Formula  Space group  Theory  Remark  ΔE$_{mix}$ vs. P3 InGa$_{4}$AlN$_{6}$ and P3 InGa$_{4}$AlAs$_{6}$ [meV per atom]
InGa$_{4}$AlAs$_{3}$N$_{3}$  P1, #1  SCAN+rVV10  doubtful: it includes the strain energy of another functional's geometry  205.7
InGa$_{4}$AlAs$_{5}$N  P3, #143  MS2  doubtful: it includes the strain energy of another functional's geometry  77.19